With PBEsol (partly with r2SCAN force constants) + T-matrix and Boltzmann transport, we obtain for niobium substituting for silicon (Nb<sub>Si</sub>) in 4H-SiC (4H phase, silicon k position, q = +1, 1×10²⁶ defects/m³, orientation-averaged, no scattering by free electrons or holes) (remark: the same calculation in r2SCAN missed its lab check on dopants that give free carriers; from a small supercell, whose images affect the defect strongly) a lattice thermal conductivity at 300 K (with only the defect's mass change) of 186 W/(m K).
With PBEsol (partly with r2SCAN force constants) + T-matrix and Boltzmann transport, we obtain for antimony substituting for aluminum (Sb<sub>Al</sub>) in corundum (Al<sub>2</sub>O<sub>3</sub>) (defect charge -2, Sb in a relaxed off-site position, scattering by free carriers excluded, 1e20 defects per cm³) (remark: the same calculation in r2SCAN missed its lab check on dopants that give free carriers; the defect's scattering is probably a little low; may not be converged in the phonon mesh; the change in the bonds probably reaches beyond the atoms calculated) a lattice thermal conductivity at 300 K (perpendicular to c) of 22.3 W/(m K) and a lattice thermal conductivity at 300 K (along c) of 22.4 W/(m K).
With r2SCAN + T-matrix and Boltzmann transport, we obtain for antimony substituting for aluminum (Sb<sub>Al</sub>) in wurtzite AlN in P6<sub>3</sub>mc, hexagonal (charge state +2, free-carrier scattering neglected, defect concentration 1 × 10²⁰ cm⁻³, directionally averaged) (remark: this method missed its lab check on dopants that give free carriers) a lattice thermal conductivity at 300 K (with only the defect's mass change) of 140 W/(m K).
Calculations on Cr on Ga's site in wurtzite GaN in P63mc (charge +1, 2 unpaired electrons, no free-carrier scattering, 1e20 defects/cm³, averaged over directions) with PBEsol (partly with r2SCAN force constants) + T-matrix and Boltzmann transport (remark: the same calculation in r2SCAN missed its lab check on dopants that give free carriers; the defect's scattering is probably a little low; leaves out scattering by the defect's spin or reorientation; the change in the bonds probably reaches beyond the atoms calculated; from a small supercell, whose images affect the defect strongly) yield a lattice thermal conductivity at 300 K (free paths limited by boundaries to 20 nm) of 18.7 W/(m K), a lattice thermal conductivity at 300 K (free paths limited by boundaries to 100 nm) of 48.0 W/(m K) and a lattice thermal conductivity at 300 K (free paths limited by boundaries to 1000 nm) of 104 W/(m K).